DFT results

Task: estimate the rev-vdW-DF2 result for PtTl2As2S6 (P-3).
Answer: V/N 23.9 A^3/atom